1. LaIrH6 (space group R-3m), -2.4% biaxial strain in the (11-20) plane: r2SCAN+D3(BJ) strain-induced change in total energy 5.568 meV/atom, average in-plane stress (tensile positive) -4.150 GPa
2. Cd4SbAsI2 (space group I-4): DFT-LDA (remark: doubtful: it includes the strain energy of another functional's geometry) formation energy from the elements -0.28 eV per atom
3. W2Cr3Fe (space group Amm2): PBEsol+SOC net magnetization 0.36 μB/atom
4. Li2AlCoO4 (space group P2/m): HSE computed bandgap energy 4.43 eV
5. LaAg4 (space group I4/mmm): HSEsol density of states within about 0.4 eV of the Fermi energy 0.377 states/eV per atom, ω_max(Γ) of the simulation cell 199.6 cm-1
6. Ta4W2Ru3 (space group P-3m1): GGA-PBEsol single-crystal elastic constant C33 397.2 GPa, single-crystal elastic constant C44 97.04 GPa, VRH Poisson's ratio 0.334, polycrystalline P-wave velocity 4.969 km/s, transverse acoustic velocity vT in polycrystalline form 2.482 km/s, Debye temperature ΘD from the average sound velocity 330.7 K
7. TiTaGaC (space group P-3m1): HSE (remark: without LO-TO splitting) maximum zone-center phonon frequency (no LO-TO splitting) 706 cm-1
8. CrB3 (space group R-3m): LAK cell volume per atom 8.0 Å^3/atom
9. InGa5P6 (space group R3): GGA-PBEsol (remark: doubtful) one-third of the trace of the high-frequency dielectric tensor 10.54, long-wavelength index of refraction (isotropic average) 3.247
10. Lu2B3C (space group Imm2): GGA-PBEsol lowest ω_opt(Γ) (< 0 if imaginary) 146.7 cm-1
11. Rh5Ag (space group P4/mmm), under 4 GPa: r²SCAN density of states within about 0.2 eV of the Fermi energy 1.253 states/eV per atom
12. MgCaZn3O5 (space group Imm2): r²SCAN lowest ω_opt(Γ) (< 0 if imaginary) 69.64 cm-1, one-third of the trace of the high-frequency dielectric tensor 3.723, long-wavelength index of refraction (isotropic average) 1.929
13. Al3InAsSb3 (space group Cm): HSE (remark: doubtful) electron band mass 0.16 m_0
14. Na2LaScSeS3 (space group Pm), (010)-plane biaxial strain: +2%, cell clamped out of plane: GGA-PBEsol static dielectric constant κ 20.4
15. Pd3In2Ge (space group P6/mmm): RPA@r2SCAN formation energy from the elements -0.33 eV per atom
16. W3Ge (space group Pm-3n): GGA-PBEsol lowest ω_opt(Γ) (< 0 if imaginary) 101.5 cm-1